[DFT-r2SCAN] amorphous InGaZnO4 with a low mass density of 5.24 g cm⁻³, O atom (bonded to 2 Ga and 1 Zn; to 1 In and 2 Ga without the defect; 1.95 Å from the defect) at an O vacancy (charge +2; the missing O was bonded to 2 Ga and 1 Zn; nearest metals Zn at 1.7 Å, Ga at 2.6 Å, Ga at 2.8 Å, Ga at 3.6 Å and Ga at 3.7 Å) (remark: such values missed their lab check; a learned potential made the glass; includes a lasting rearrangement of the glass): ¹⁷O QCC (C_Q) = 6.07 MHz, ηQ = 0.11
[LAK on r2SCAN geometries] amorphous indium gallium zinc oxide with an atomic ratio of In:Ga:Zn = 1:1:2, O atom (bonded to 1 In, 1 Ga and 1 Zn at 1.82 to 2.10 Å), quenched, defect-free, sample ID 2 (remark: such values missed their lab check; a learned potential made the glass): ¹⁷O QCC (C_Q) = 4.42 MHz
[DFT-r2SCAN] amorphous indium gallium zinc oxide with an atomic ratio of In:Ga:Zn = 5:1:6, O atom (bonded to 3 In; 2.80 Å from the defect) at an O vacancy holding one H (charge -1; as H on metal; the missing O was bonded to 2 In and 2 Zn; nearest metals Zn at 1.8 Å, In at 2.0 Å, Zn at 2.3 Å, In at 2.7 Å and In at 3.7 Å) (remark: such values missed their lab check; a learned potential made the glass; it may ionize in a larger cell; metals trap two of the electrons, and in HSE06 such forms are almost never as stable as charge +1): ¹⁷O QCC (C_Q) = 4.43 MHz, ηQ = 0.31
[HSE06 on r2SCAN geometries] amorphous indium gallium zinc oxide with an atomic ratio of In:Ga:Zn = 2:2:1, O atom (bonded to 3 Ga at 1.87 to 1.95 Å), quenched, defect-free, sample ID 7 (remark: such values missed their lab check; a learned potential made the glass): ¹⁷O QCC (C_Q) = 6.66 MHz
[LAK on r2SCAN geometries] amorphous indium gallium zinc oxide with an atomic ratio of In:Ga:Zn = 2:1:1, O atom (bonded to 1 Ga and 2 Zn; 3.32 Å from the defect) at interstitial H (charge -1; as a hydroxyl; nearest metals Zn at 2.5 Å, Zn at 2.6 Å, In at 2.6 Å, In at 2.8 Å and Ga at 2.8 Å) (remark: such values missed their lab check; a learned potential made the glass; metals trap two of the electrons, and in HSE06 such forms are almost never as stable as charge +1; includes a lasting rearrangement of the glass): ¹⁷O QCC (C_Q) = 3.73 MHz
[DFT-r2SCAN] amorphous In-Ga oxide (In:Ga = 1:2), O atom (bonded to 1 In and 2 Ga at 1.82 to 2.18 Å), defect-free, quenched sample 1 (remark: such values missed their lab check; a learned potential made the glass): ¹⁷O QCC (C_Q) = 4.43 MHz, ηQ = 0.59
[LAK on r2SCAN geometries] amorphous InZnO_x (In/Zn = 5/1), O atom (bonded to 4 In; 3.40 Å from the defect) at an O vacancy holding one H (charge +1; as H on metal; the missing O was bonded to 3 In and 1 Zn; nearest metals In at 2.0 Å, Zn at 2.5 Å, In at 2.6 Å, In at 2.8 Å and In at 3.0 Å) (remark: such values missed their lab check; a learned potential made the glass): ¹⁷O QCC (C_Q) = 3.30 MHz
[DFT-r2SCAN] amorphous indium gallium zinc oxide with an atomic ratio of In:Ga:Zn = 1:1:4, O atom (bonded to 1 In and 3 Zn at 1.94 to 2.21 Å), quenched, defect-free, sample ID 3 (remark: such values missed their lab check; a learned potential made the glass; the sign means little, as η is near 1): ¹⁷O QCC (C_Q) = -2.63 MHz, ηQ = 0.95
[DFT-r2SCAN] amorphous In-Zn oxide (In:Zn = 1:2), O atom (bonded to 1 In and 3 Zn; to 1 In and 2 Zn without the defect; 3.51 Å from the defect) at interstitial H (charge -1; as a hydroxyl; nearest metals Zn at 2.5 Å, Zn at 2.5 Å, In at 2.5 Å, Zn at 2.6 Å and Zn at 2.8 Å) (remark: such values missed their lab check; a learned potential made the glass; metals trap two of the electrons, and in HSE06 such forms are almost never as stable as charge +1): ¹⁷O QCC (C_Q) = 1.67 MHz, ηQ = 0.75
[LAK on r2SCAN geometries] amorphous InZnO_x (In/Zn = 1/1), O atom (neighbours Zn at 1.90 Å (which has 4 O), Zn at 1.99 Å (4 O), Zn at 2.01 Å (4 O), Zn at 2.05 Å (4 O); 2.31 Å from the defect) at interstitial H (charge -1; as H on metal; nearest metals Zn at 1.8 Å, In at 1.9 Å, Zn at 2.0 Å, Zn at 3.0 Å and In at 3.1 Å) (remark: such values missed their lab check; a learned potential made the glass; it may ionize in a larger cell; usually not the lowest form at this charge; the sign means little, as η is near 1): ¹⁷O QCC (C_Q) = -2.30 MHz, ηQ = 0.91
[LAK on r2SCAN geometries] amorphous In-Ga-Zn oxide (In:Ga:Zn = 2:1:2), O atom (neighbours Ga at 1.84 Å (which has 4 O), Ga at 1.90 Å (3 O), In at 2.10 Å (5 O); 2.87 Å from the defect) at an O vacancy holding one H (charge -1; as H on metal; the missing O was bonded to 2 Ga and 1 Zn; nearest metals Zn at 1.7 Å, Ga at 1.8 Å, Ga at 2.6 Å, Zn at 2.9 Å and In at 3.2 Å) (remark: such values missed their lab check; a learned potential made the glass; it may ionize in a larger cell; metals trap two of the electrons, and in HSE06 such forms are almost never as stable as charge +1; includes a lasting rearrangement of the glass): ¹⁷O QCC (C_Q) = 5.95 MHz, ηQ = 0.35
[LAK on r2SCAN geometries] amorphous InGaO_x (In/Ga = 1/1), O atom (bonded to 3 In at 2.08 to 2.18 Å), quenched, defect-free, sample ID 1 (remark: such values missed their lab check; a learned potential made the glass): ¹⁷O QCC (C_Q) = 4.10 MHz
[HSE06 on r2SCAN geometries] amorphous indium gallium zinc oxide with an atomic ratio of In:Ga:Zn = 4:1:1, O atom (bonded to 2 In and 1 Ga at 1.91 to 2.13 Å), quenched, defect-free, sample ID 4 (remark: such values missed their lab check; a learned potential made the glass): ¹⁷O QCC (C_Q) = 4.80 MHz
[LAK on r2SCAN geometries] amorphous InGaO_x (In/Ga = 1/5), O atom (bonded to 3 Ga; 2.75 Å from the defect) (the higher in coupling of 2 such) at an O vacancy holding one H (charge -1; as H on metal; the missing O was bonded to 3 Ga; nearest metals Ga at 1.6 Å, In at 1.8 Å, Ga at 2.1 Å, Ga at 3.1 Å and Ga at 3.4 Å) (remark: such values missed their lab check; a learned potential made the glass; metals trap two of the electrons, and in HSE06 such forms are almost never as stable as charge +1): ¹⁷O QCC (C_Q) = 5.78 MHz
[LAK on r2SCAN geometries] amorphous-phase Ga2O3, O atom (bonded to 3 Ga; 2.94 Å from the defect) at an O vacancy holding two H (charge +2; as one H on metal and a hydroxyl; the missing O was bonded to 3 Ga; nearest metals Ga at 1.8 Å, Ga at 1.9 Å, Ga at 2.2 Å, Ga at 2.8 Å and Ga at 2.9 Å) (remark: such values missed their lab check; a learned potential made the glass): ¹⁷O QCC (C_Q) = 5.92 MHz
[HSE06 on r2SCAN geometries] amorphous In-Ga-Zn oxide (In:Ga:Zn = 4:2:3), O atom (bonded to 2 In and 2 Zn; 3.01 Å from the defect) at interstitial H (charge -1; as H on metal; nearest metals Zn at 1.7 Å, In at 2.0 Å, Zn at 2.4 Å, Ga at 3.2 Å and In at 3.2 Å) (remark: such values missed their lab check; a learned potential made the glass; usually not the lowest form at this charge): ¹⁷O QCC (C_Q) = -0.55 MHz
[HSE06 on r2SCAN geometries] amorphous indium gallium zinc oxide with an atomic ratio of In:Ga:Zn = 1:3:2, O atom (neighbours Ga at 1.86 Å (which has 5 O), Zn at 2.00 Å (5 O), In at 2.20 Å (6 O), Zn at 2.40 Å (4 O); 2.91 Å from the defect) at interstitial H (charge -1; as H on metal; nearest metals Zn at 1.6 Å, Ga at 2.2 Å, Zn at 2.7 Å, Ga at 2.9 Å and In at 3.0 Å) (remark: such values missed their lab check; a learned potential made the glass; usually not the lowest form at this charge): ¹⁷O QCC (C_Q) = 3.96 MHz, ηQ = 0.51
[LAK on r2SCAN geometries] amorphous indium gallium zinc oxide with an atomic ratio of In:Ga:Zn = 3:1:2, O atom (bonded to 2 In and 1 Ga; 3.59 Å from the defect) at interstitial H (charge +1; as a hydroxyl; nearest metals In at 2.5 Å, Zn at 2.5 Å, Zn at 2.5 Å, Ga at 2.7 Å and Ga at 3.0 Å) (remark: such values missed their lab check; a learned potential made the glass): ¹⁷O QCC (C_Q) = 5.47 MHz
[DFT-r2SCAN] amorphous In2O3, O atom (of a hydroxyl; neighbours In at 2.19 Å (which has 5 O), In at 2.34 Å (6 O), In at 2.37 Å (6 O); H at 0.992 Å; 0.99 Å from the defect) at interstitial H (charge -1; as a hydroxyl; nearest metals In at 2.6 Å, In at 2.7 Å, In at 3.0 Å, In at 3.2 Å and In at 3.2 Å) (remark: such values missed their lab check; a learned potential made the glass; it may ionize in a larger cell; metals trap two of the electrons, and in HSE06 such forms are almost never as stable as charge +1; includes a lasting rearrangement of the glass; the sign means little, as η is near 1): ¹⁷O QCC (C_Q) = -4.65 MHz, ηQ = 0.98
[LAK on r2SCAN geometries] amorphous indium gallium zinc oxide with an atomic ratio of In:Ga:Zn = 10:1:1, O atom (bonded to 3 In and 1 Zn; 3.79 Å from the defect) at interstitial H (charge +1; as a hydroxyl; nearest metals In at 2.6 Å, In at 2.7 Å, In at 2.8 Å, Ga at 3.0 Å and In at 3.2 Å) (remark: such values missed their lab check; a learned potential made the glass): ¹⁷O QCC (C_Q) = 2.51 MHz
[LAK on r2SCAN geometries] amorphous GaZnO_x (Ga/Zn = 2/1), O atom (bonded to 2 Ga; 2.91 Å from the defect) at an O vacancy holding one H (charge -1; as H on metal; the missing O was bonded to 3 Ga; nearest metals Ga at 1.8 Å, Ga at 2.4 Å, Ga at 2.5 Å, Ga at 2.6 Å and Zn at 3.0 Å) (remark: such values missed their lab check; a learned potential made the glass; metals trap two of the electrons, and in HSE06 such forms are almost never as stable as charge +1): ¹⁷O QCC (C_Q) = -4.93 MHz
[HSE06 on r2SCAN geometries] amorphous Ga-Zn oxide (Ga:Zn = 5:1), O atom (bonded to 2 Ga and 1 Zn; 3.08 Å from the defect) at an O vacancy (charge +2; the missing O was bonded to 2 Ga and 2 Zn; nearest metals Ga at 2.2 Å, Ga at 2.4 Å, Zn at 2.5 Å, Zn at 2.7 Å and Ga at 3.0 Å) (remark: such values missed their lab check; a learned potential made the glass; includes a lasting rearrangement of the glass): ¹⁷O QCC (C_Q) = 5.70 MHz
[DFT-r2SCAN] amorphous In-Ga-Zn oxide (In:Ga:Zn = 1:2:1), O atom (bonded to 3 In and 1 Ga at 1.88 to 2.22 Å), defect-free, quenched sample 4 (remark: such values missed their lab check; a learned potential made the glass; the sign means little, as η is near 1): ¹⁷O QCC (C_Q) = -2.14 MHz, ηQ = 0.97
[LAK on r2SCAN geometries] amorphous InZnO_x (In/Zn = 1/3), O atom (bonded to 1 In and 3 Zn; 3.58 Å from the defect) at interstitial H (charge +1; as a hydroxyl; nearest metals Zn at 2.5 Å, Zn at 2.5 Å, Zn at 2.6 Å, Zn at 2.6 Å and Zn at 2.6 Å) (remark: such values missed their lab check; a learned potential made the glass; includes a lasting rearrangement of the glass): ¹⁷O QCC (C_Q) = 2.42 MHz